Computed values

- ZrRu6P4 in P-6m2: DFT (PBEsol) atomic volume 13.5 A^3/atom